According to r²SCAN, a (110) slab of orthorhombic CaAuInGa (Cmc2$_1$, No. 36) (slab thickness = 12.5 Å) has a nearest-neighbor distance averaged over all atoms of 2.784 angstrom, a vertical distance between the film's topmost and bottommost nuclei of 11.56 angstrom and a separation of the closest pair of atoms of 2.634 angstrom.

According to r²SCAN, a (001) slab of cubic Cr$_2$Al$_3$ (P4$_1$32, No. 213) (slab thickness = 12.9 Å) (remark: doubtful) has a nearest-neighbor distance averaged over all atoms of 2.566 angstrom, a vertical distance between the film's topmost and bottommost nuclei of 12.95 angstrom and a separation of the closest pair of atoms of 2.397 angstrom.